compound  space group  method  formation energy [eV per atom]
ordered PbTe₀.₂₅Se₀.₇₅  C2/m, no. 12  PBEsol  -0.44
ordered Sn₀.₇₅Ge₀.₂₅S₀.₂₅Se₁.₇₅  Cm, no. 8  PET-MAD-S 1.6+D3(BJ) (machine-learned potential)  -0.38